Simulation summary

formula  space group  system  theory  result
Nb2S2SeTe  Pm  on the lattice of Ti2S2SeTe  r2SCAN+rVV10  mean density of states in a window of roughly ±0.2 eV centred on E_F 0.688 states/eV per atom
Cd1 In5 Pd2  Amm2, No. 38  1 GPa  r²SCAN  mean density of states in a window of roughly ±0.2 eV centred on E_F 0.316 states/eV per atom
PtNb2S4Se2  C2/m  +2.4% biaxial strain in the (010) plane  rVV10  mean density of states in a window of roughly ±0.2 eV centred on E_F 0.190 states/eV per atom; energy relative to the unstrained structure 7.900 meV atom⁻¹; mean in-plane stress σ_∥ (positive = tensile) 2.370 GPa
Pd1 Y3 Zn2  P4/mmm, No. 123  uniaxial strain ∥ [001]: -2.4%  LDA  mean density of states in a window of roughly ±0.2 eV centred on E_F 0.677 states/eV per atom